the aqueous cleavage of the Si-O bond of SiH2(OH)-OSiH3 (a cluster model of hydrogen silsesquioxane) by HF with H3O⁺ (3 further explicit waters, etchant at 1 mol/L, its parts already together, associative path) was studied in DLPNO-CCSD(T)/CBS//B3LYP-D4 plus ωB97M-V/SMD solvation (remark: this method missed its lab check), where its Gibbs energy of activation at 25 °C taken as the largest increase from the reactants or any preceding minimum equals 66.8 kJ/mol and its log10 of the reaction rate per bond in 1/s from the Eyring equation at 25 °C with the preassociated etchant complex at 1 M equals 1.1.
Within ωB97M-V/SMD//B3LYP-D4, the aqueous cleavage of the Si-F bond of Si(OH)3-F by H3PO4 (3 further explicit waters, etchant at 1 mol/L, associative path) (remark: this method missed its lab check) is found to have a Gibbs energy of activation at 25 °C taken as the largest increase from the reactants or any preceding minimum of 69.5 kJ/mol, a log10 of the Eyring rate constant per bond (s⁻¹) at 25 °C and 1 M etchant of 0.6 and a log10 k_Eyring (second order, per bond, k in L mol⁻¹ s⁻¹, dilute limit, 25 °C) of 0.6.
Within ωB97M-V/C-PCM//B3LYP-D4, Si(SiH3)3-Br + HF2⁻ (Si-Br cleavage in water, cluster model of halogen-etched Si) (3 additional explicit water molecules, 1 M etchant, associative mechanism) (remark: this method missed its lab check; rough, as its top isn't a saddle) is found to have a Gibbs energy of activation at 25 °C taken as the largest increase from the reactants or any preceding minimum of 53.6 kJ/mol and a log10 of the Eyring rate constant per bond (s⁻¹) at 25 °C and 1 M etchant of 3.4.
Within ωB97M-V/SMD//B3LYP-D4, aqueous-phase NH3 attack on a GeH(GeH3)2–H cluster representing germanium with cleavage of the Ge–H bond (3 additional explicit waters, etchant concentration 1 mol/L, direct mechanism with no adduct formation, alternative to the lowest-energy path located) (remark: this method missed its lab check; ωB97M-V's barriers for Ge and SiGe are far above those from measured etch rates) is found to have a Gibbs energy of activation at 25 °C taken as the largest increase from the reactants or any preceding minimum of 177.6 kJ/mol.